First-principles data

The reaction O-H* + BuCN → O-(BuCN·H)* (BuCN = pentanenitrile) on amorphous SiO₂ film surface with an areal OH density of 4.1/nm² (surface cell area 1.45 nm²) was studied in HSE06-D3(BJ)//r²SCAN+rVV10 (remark: r2SCAN+rVV10 missed its lab check on barriers; a lower path may exist; one patch of a glass that a learned potential made; the slab has a lower form), where its activation energy E_a referenced to the adsorbed state equals 2.05 eV and its transition-state energy relative to the separated reactants equals 0.73 eV.